MgCu2VO4 (space group P-6m2), -0.5% biaxial strain in the (0001) plane by GGA-PBE → theoretical VBM–CBM gap 0.0 eV
HfTaMoC₃ (space group #164), 10 GPa by r²SCAN → lattice parameter a 3.146 Å, lattice constant c 15.33 Å, D_calc 12.42 g/cc, nearest-neighbor distance averaged over all atoms 2.203 Å, distance from carbon to the closest atom in its first coordination shell 2.157 Å, maximum first-shell bond length around carbon 2.285 Å
LiPbN (space group P42/mmc), at 1.5 GPa by GGA-PBE → theoretical VBM–CBM gap 0.0 eV
HfZrTi₂O₈ (space group #89), -3% axial strain in the [110] direction by GGA-PBEsol → average volume per atom 10 Å3/atom